## surface-hydroxylated m-HfO2(-111) (2.3 OH_t and 2.3 OH_br per nm²), C atom (in C5HF6O2; bonded to O and 2 C; one of 2 alike) of reacted hexafluoroacetylacetone (enol) (split into C5HF6O2 (on Hf) and H (on O)), coverage 0.76 × 10¹⁴ cm⁻²
r2SCAN ΔSCF on r2SCAN+rVV10 geometries results
remark: not checked against measurements; other products may be lower; less sure, as electrons probably drifted into a level that the hole pulls down
core-level C 1s binding-energy shift (relative to C bonded to O and 2 C in gaseous Hhfac, a mean over 2 such atoms): -1.58 eV
final-state (screening) part of the C 1s shift (relative to C bonded to O and 2 C in gaseous Hhfac, a mean over 2 such atoms): -1.43 eV

## SiHMe3 adsorbed on hydroxylated rutile SnO2(110), with 4.7 terminal OH and 4.7 bridging OH per nm², molecular adsorption, coverage 0.78 nm⁻²
r2SCAN+rVV10 results
remark: at best metastable, as a reacted form is lower in r2SCAN+rVV10
net Bader charge on the adsorbate: 0.01 e
vacuum level shift on adsorption: -0.10 eV

## cubic Y2O3 in Ia-3, Zn on Y's site, charge +1, spin 1, on the Y site with 6 O at a mean 2.28 Å, about C2 symmetry, nucleus: Y with 6 O at 2.21 to 2.34 Å, 2.34 Å from the atom with the most spin, mean of 2 alike
PBEsol on HSE06 geometries results
remark: a lower, rearranged state exists
net spin on the atom (in its Voronoi cell): -0.006 electrons

## amorphous ternary oxide containing gallium and zinc in a mole ratio of 1 to 1, O atom (bonded to 1 Ga and 3 Zn; 3.87 Å from the defect) at an O vacancy holding one H (charge -1; as H on metal; the missing O was bonded to 2 Ga and 2 Zn; nearest metals Ga at 1.1 Å, Ga at 1.7 Å, Zn at 2.3 Å, Zn at 2.4 Å and Zn at 3.5 Å)
HSE06 on r2SCAN geometries results
remark: such values missed their lab check; a learned potential made the glass; metals trap two of the electrons
quadrupole coupling C_Q of ¹⁷O: -3.29 MHz

## gaseous Zn(OtBu), name: (tert-butoxo)zinc
binary-encounter-Bethe (BEB) theory on Hartree-Fock orbitals with an ωB97M-V threshold results
remark: this method missed its lab check
peak total electron-impact ionization cross section: 14.9 Å²

## monoclinic ZrO2, nearest-neighbor Vac_O–Y_Zr pair, charge +1, on the O site with 3 Zr at 2.05 to 2.16 Å, atom: O with 2 Zr at 2.00 to 2.11 Å and 1 Y at 2.24 Å, 2.2 Å from the defect
r2SCAN results
Bader charge of O (ground state): -1.32 e
change in the Bader charge of O (from the perfect crystal): -0.02 e

## HfNBr3(ads) → HfNBr2(ads) + Br(ads) on HfN(100) with mixed Hf/N termination
RPBE//rev-vdW-DF2 results
remark: this method puts whole depositions too far uphill
reaction energy (each species adsorbed separately): 0.08 eV

## Ni(C2H4)Cl adsorbed on Al-terminated NiAl(100)
RPBE//rev-vdW-DF2 results
remark: the same calculation in rev-vdW-DF2 missed its lab check
formation energy (against Ni(s), CH4(g), HCl(g) and H2(g)): -0.47 eV

## gas-phase dissociation SbCl2(NHtBu) → SbCl2 + NHtBu
ωB97M-V//ωB97X-D3(BJ) results
remark: not checked against measurements
bond dissociation energy at 0 K: 2.69 eV

## H-capped Si0.5Ge0.5(100)-(2×1) surface (one H per dimer atom) to which 1.6 O per nm² have been added, recoil ejection of SiH from the surface, 11.69 eV recoil of SiH as a whole along the outward surface normal, with 2 Si-Ge and 1 Si-O bonds to the surface and Si 1.36 Å below the highest atom, 1.22 nm² cell, 0 K, single trajectory
r2SCAN molecular dynamics results
force pulling the SiH back (at 73.93 fs): 0.52 eV/Å
force pulling the SiH back (at 94.84 fs): 0.20 eV/Å

## beta-Si3N4 in P63/m, C on Si's site next to Ti on Si's site, charge +1, spin 1/2, about C1 symmetry, nucleus: Ti with 4 N at 1.85 to 1.97 Å, part of the defect, 3.33 Å from the atom with the most spin
PBEsol on HSE06 geometries results
remark: not checked against measurements
quadrupole coupling eQVzz/h of ⁴⁷Ti: 39.0 MHz

## α-quartz SiO2(0001) with 9.7 geminal silanols per nm², etch step (*O)2SiF(OH) + HF(g) + H2O(g) → (*O)2SiF2 + H2O(g) + H2O(g) (HF replacing OH, with H2O as the proton's relay), 1.44 nm² cell
HSE06-D3(BJ)//r2SCAN+rVV10 with a ωB97M-V cluster correction results
remark: not checked against measurements
co-adsorption energy of both molecules before reaction (negative if bound): -0.97 eV
reaction energy (from the separated reactants to the separated products): 0.11 eV
reaction energy (from the separated reactants to the adsorbed products, before desorption): -0.95 eV
desorption energy of both gaseous products: 1.06 eV

## B3 AlAs, In_i center, at the lowest point of the migration energy curve
PBEsol results
remark: a rival form or path lies close; not checked against measurements
lowest principal value of the elastic dipole (positive if it expands the crystal) (charge +3, Fermi level at the valence band top): 10.7 eV
middle principal value of the elastic dipole (positive if it expands the crystal) (charge +3, Fermi level at the valence band top): 12.0 eV
highest principal value of the elastic dipole (positive if it expands the crystal) (charge +3, Fermi level at the valence band top): 12.1 eV

## single Rh-for-Ru substitution 2.1 Å under the mixed Al–Ru termination of RuAl(110)
RPBE on rescaled rev-vdW-DF2 geometries results
remark: the same calculation in rev-vdW-DF2 missed its lab check on pure metals
substitution energy (Rh taken from solid Rh, Ru returned to solid Ru): -0.95 eV
segregation energy (from the like site 4.2 Å deep, negative if this site is favored): 0.02 eV

## dissociation of adsorbed Si2Cl6 into adsorbed SiCl2SiCl3 and Cl on the Si-terminated C54-TiSi2(111) surface precovered with 1.7 C6H6/nm², slab area 1.82 × 10⁻¹⁴ cm² per cell
harmonic transition-state theory on RPBE//rev-vdW-DF2 results
remark: may be too fast, as any rise to the separated fragments isn't counted; the reactant is unbound in this method, so this means little
log10 of the forward rate constant in s⁻¹ (200 °C): 3.9
log10 of the forward rate constant in s⁻¹ (300 °C): 5.3
log10 of the forward rate constant in s⁻¹ (400 °C): 6.4

## ScAl7N8 in Cm, Si_i center, chemically ordered alloy
r2SCAN with HSE06 band edges results
remark: a lower state may be missing; the guest may have taken a host atom's site; a further charge may be stable
highest stable charge: 4 e

## an extra Ta atom in amorphous Si3N4, charge +3, Fermi level at mid-gap, mean over cells' lowest sites
PBEsol on r2SCAN geometries results
remark: not checked against measurements; a learned potential made the glass; the guest binds to a flaw of the glass in some cells
solution energy (against bulk Ta): 2.76 eV
solution energy (against a free Ta atom): -6.17 eV

## Hf–O bond cleavage in HfF3-OHf(OH)3 (a cluster model of HfO2) by HF2⁻ in aqueous solution, extra explicit waters: 3, etchant: 1 M, path: new group binds to the metal first
r2SCAN-D4/SMD//B3LYP-D4 results
remark: this method missed its lab check; includes the metal's uptake of water; the metal may hold too few waters; forms with a further bridge, which can be much lower, were left out
Gibbs energy of the reactant complex relative to the separated reactants (25 °C): -107.5 kJ/mol
Gibbs energy of the first transition state relative to the separated reactants (Hf-F forms and H transfer, 25 °C): -81.9 kJ/mol
Gibbs energy of the first intermediate relative to the separated reactants (with the bond whole and a new group other than water on the metal, 25 °C): -176.9 kJ/mol
Gibbs energy of the second transition state relative to the separated reactants (Hf-F forms and H transfer, 25 °C): -137.3 kJ/mol
Gibbs energy of the second intermediate relative to the separated reactants (with the bond whole and a new group other than water on the metal, 25 °C): -201.0 kJ/mol
Gibbs energy of the third transition state relative to the separated reactants (Hf-O breaks, 25 °C): -147.0 kJ/mol

## tetragonal SrTiO3 in I4/mcm, Ni_Ti center, spin state with total moment 1 μB for defect charge -1 and 2 μB for defect charge -2
HSE06 results
remark: one charge is never the lowest (negative U); a lower electronic state was found; depends on the cell's size; may include a distortion of the host itself; such values missed their lab check
relaxation energy (charge -1, from the geometry of charge -2): 1.10 eV
Huang Rhys factor (charge -1, from the geometry of charge -2): 24
effective phonon energy (charge -1, along the -1/-2 configuration coordinate): 38 meV
relaxation energy (charge -2, from the geometry of charge -1): 1.28 eV
Huang Rhys factor (charge -2, from the geometry of charge -1): 26
effective phonon energy (charge -2, along the -1/-2 configuration coordinate): 42 meV

## p(2×1)-O/Mo(110) with O at 0.5 ML in 3-fold hollow sites, one impact of a neutral 25 eV Xe atom, normal incidence at 0 K, aimed 0.1 Å off the highest Mo, the path missing an O 1.1 Å above the top by 1.77 Å and a second O 1.1 Å above the top by 1.78 Å
r2SCAN molecular dynamics results
remark: not checked against measurements; one trajectory, not a mean
number of the slab's bonds left broken (between the atoms that remain, after relaxing): 2
number of new bonds in the slab (between the atoms that remain, after relaxing): 2

## clean Cu(110), band of the antisymmetric C-H stretch of CH3 bonded to Si (6 modes per cell) at the reacting site after the step SiMe3(NMe2) → SiMe3* + NMe2*, computational cell 1.1 nm² in area
rev-vdW-DF2 results
remark: the product may have lower forms
mean length of the stretching bonds: 1.103 Å

## InSb (F-43m) with Zn replacing 1.56% of the In atoms (2.3×10²⁰ cm⁻³), periodic impurity array (q = 0), undoped r2SCAN+rVV10 latt. params., w/o SOC
LAK on r2SCAN geometries results
remark: not checked against measurements
Fermi level below the valence band edge (undoped host with as many holes in jellium): 0.126 eV

## the reaction SiF3N(CH3)2* → N(CH3)2* + SiF3* on Si-terminated HfSi(210) (axes b < c < a)
harmonic transition-state theory on RPBE//rev-vdW-DF2 results
remark: DFT didn't follow the whole path
log10 of the backward rate constant in s⁻¹ (300 °C, per site at unit coverages): 3.2
log10 of the reaction probability per collision from the gas (300 °C): -12.2

## adsorbed NiCl2 on NiSi(111) (mixed Ni/Si termination, I precoverage 5.2 nm⁻²), slab area 1.16 × 10⁻¹⁴ cm² per cell
r2SCAN+rVV10//rev-vdW-DF2 results
remark: the same calculation in rev-vdW-DF2 missed its lab check on clean surfaces; the layer rearranges into a higher form than its reference, and a lower one may exist; it may split as it lands
adsorption energy (negative if bound): -2.72 eV
change in adsorption energy from the clean surface (positive if weaker): 1.34 eV